Computed values

compound	space group	system	theory	remark	result
ZrO2	Pca21	Cu on Zr's site	r2SCAN meta-GGA	-	QTAIM charge of the Cu atom with the defect in the +4 charge state 1.39 e; QTAIM charge of the Cu atom with the defect in the +3 charge state 1.36 e; QTAIM charge of the Cu atom with the defect in the +1 charge state 1.44 e; QTAIM charge of the Cu atom with the defect in the -1 charge state 1.45 e; QTAIM charge of the Cu atom with the defect in the -2 charge state 1.24 e; QTAIM charge of the Cu atom with the defect in the -3 charge state 0.76 e
interstitial N at the asymmetric 70° grain boundary (10 -6 -4 1)/(8 -6 -2 -9) in hcp Ru	-	site ranked 2 of 130 from the most stable by a learned potential, 0.99 solute atoms per nm²	RPBE	not checked against measurements	ΔE_seg (reference: solute at its most stable site in bulk Ru, negative = favourable) -1.76 eV